Simulation summary

formula, symmetry, system, method, remark, result
ScAu8Ga2, P-1, "(100) surface, 9.9 Å film", DFT (PBEsol), -, mean distance to the nearest neighbour 2.641 Å; distance between the film's outermost nuclei 8.864 Å; shortest distance between two atoms 2.548 Å
Mg6CrNiO8, P4/mmm, "neutral O vacancy (next to 2 Cr and 4 Mg), 32-atom cell", DFT (PBEsol), -, density of states within about 0.4 eV of the Fermi level 0.159 states/eV per atom; spin polarisation near the Fermi level -31.80 %; net spin moment of the cell 9.361 μB; largest spin moment on one atom 2.858 μB
InAl6Sb7, R3m, -, RS-DDH, -, calculated widest gap near the Fermi level 1.359 eV; calculated gap between filled and empty levels 1.359 eV
NbCu2, I4/mmm, -, r2SCAN+SOC, -, formation energy 0.07 eV per atom
AuAlS2, Ibam, -, PET-OMat-S+D3(BJ) (machine-learned potential), -, volume 20.8 Å³ per atom
Ga4Al2N3P3, P2, -, r2SCAN meta-GGA, -, lattice constant a 4.971 Å; lattice constant b 4.942 Å; lattice constant c 7.849 Å
zinc-blende Si0.5Ge0.5, -, "S_Ge defect, 1 of 27 replaced", r2SCAN meta-GGA, -, calculated gap between filled and empty levels 0.000 eV
HgZn5S6, P3m1, "Bi_S defect (site 5 of 6), 1 of 24 replaced", HSE06 hybrid DFT, doubtful, net spin moment of the cell 0.000 μB; largest spin moment on one atom 0.000 μB
Hf2ZrNi2Si3, C2/m, -, DFT (PBEsol), -, bulk modulus 177 GPa
open-framework Si (Si24), Cmcm, "Se substituting for Si (site 1 of 3), 1 in 36", DFT-LDA, doubtful, net spin moment of the cell 0.000 μB
BaSr2Ag6 (10-10) surface, P6/mmm, 14.2 Å thick film, r2SCAN meta-GGA, -, work function 3.24 eV
chalcopyrite ZnSnAs2, I-42d, "Ta_Zn defect, 1 of 8 replaced", r2SCAN+D3(BJ), "doubtful: the moment doesn't fit the electron count, so bands are partly filled on this k-mesh", net spin moment of the cell 1.667 μB; largest spin moment on one atom 0.750 μB
ZnCdHg4S2Se4, Cm, -, PET-MAD-S 1.6+D3(BJ) (machine-learned potential), -, shear modulus (Hill average) 15.35 GPa; Young's modulus (Hill average) 42.09 GPa; highest zone-centre vibration of the computed cell 298.1 cm⁻¹; energy of mixing from CdHg2SSe2 and ZnHg2SSe2 in the Cmc21 structure 1.873 meV/atom; Poisson's ratio (Hill average) 0.371; longitudinal speed of sound in a polycrystal 3.254 km/s
VHf2TaC4, R-3m, "Ti_Hf defect, 1 of 8 replaced", PET-MAD-S 1.6 (machine-learned potential), -, substitution energy 0.11 eV
AgCuIn4, Fmmm, "Co_Cu defect, 1 of 4 replaced", DFT (PBEsol), -, density of states within about 0.4 eV of the Fermi level 0.427 states/eV per atom
CsRbTlSb, Imm2, -, PET-OMat-S+D3(BJ) (machine-learned potential), doubtful: it relaxed to a cell whose proportions differ from the given one's by over 8%, formation energy -0.31 eV per atom
SrLa4Pt4, -, "(100) film, about 10 Å thick (on the ordered crystal's own axes), with Sc for the outermost La", HISS, -, density of states within about 0.2 eV of the Fermi level 0.585 states/eV per atom
RbSbS2, P-1, "As_S defect (site 4 of 4), 1 of 16 replaced", vdW-DF2, doubtful: the result may have an error that comes from the set-up or the analysis, largest spin moment on one atom 0.273 μB
ordered In0.25Ga0.375Al0.375P, Pm, "Si_Al defect (site 2 of 3), 1 of 6 replaced", PET-OMat-S (machine-learned potential), -, substitution energy 1.37 eV
Mg2Ga5, I4/mmm, "neutral Ga-on-Mg antisite, 28-atom cell", r2SCAN meta-GGA, doubtful, density of states within about 0.4 eV of the Fermi level 0.245 states/eV per atom
Zr4WZn3 (1 1 0) surface, P4/mmm, 9.5 Å thick film, r2SCAN+SOC, doubtful: it includes the strain energy of another functional's geometry, surface energy 1.92 J/m²
VMoMnFeAl, R3m, "neutral vanadium-on-aluminum antisite, 35 atoms per supercell, pure elements as reference", PET-OMat-S (machine-learned potential), -, formation energy 0.83 eV
ordered Pb4MgTe0.5S2.5Se2, Amm2, -, r2SCAN meta-GGA, doubtful: the cell and its end members may not have kept one structure, energy of mixing from Pb4MgS3Se2 and Pb4MgTe3Se2 in the I4mm structure 23.77 meV/atom
CaPb4S5, I4/m, "Al_Pb defect, 1 of 12 replaced", PET-MAD-S 1.6+D3(BJ) (machine-learned potential), -, substitution energy 0.11 eV
Au2CuSn4 (1 1 0) surface, C2/m, 3.9 Å thick film, HSE06 hybrid DFT, doubtful, density of states within about 0.2 eV of the Fermi level 0.453 states/eV per atom
AuZnGe (1 1 0) surface, F-43m, 8.6 Å thick film, SevenNet-l3i5 (machine-learned potential), -, surface energy 0.53 J/m²
Sb12P2Se14Te7, P1, middle pair, DFT-LDA, -, calculated widest gap near the Fermi level 0.353 eV; calculated gap between filled and empty levels 0.353 eV
ordered YAl0.75Ga0.25O3, P-1, -, SCAN0, -, calculated band gap 8.64 eV
SrPd4In, F-43m, "neutral Pd_In defect, 24 atoms per supercell, pure elements as reference", DFT (PBEsol), -, formation energy 1.42 eV
FePt4Ni4, I4/mmm, "(110) surface, 11.1 Å film", r2SCAN meta-GGA, -, mean distance to the nearest neighbour 2.494 Å; distance between the film's outermost nuclei 9.074 Å; shortest distance between two atoms 2.456 Å
YScAs, P4/nmm, "(001) surface, 15.5 Å film", PET-MAD-S 1.6 (machine-learned potential), -, surface energy 0.91 J/m²
Hf6GaBi2, P-62m, "neutral V_Hf defect (12-fold site), supercell of 27 atoms", OFR2, -, density of states within about 0.4 eV of the Fermi level 0.599 states/eV per atom